Calculated properties

Q: What does r2SCAN+rVV10 give for the reaction Ru(tmm)(CO)3 → Ru(tmm)(CO)2* + CO (Ru(tmm)(CO)3 = tricarbonyl(trimethylenemethane)ruthenium) at a full inhibitor layer of dichlorodimethylsilane (bound by SiMe2Cl2 + H* → SiC2H6Cl* + HCl; 2.6 per nm²), less one molecule per cell, on amorphous Si3N4 with 4.3 NH2 and 4.3 NH per nm² (1.16 nm² cell) (remark: an unconfirmed saddle; one patch of a glass that a learned potential made; the slab has a lower form)?
A: The reacting Ru-N distance at the transition state is 2.83 Å and the reacting Ru-C distance at the transition state is 2.78 Å.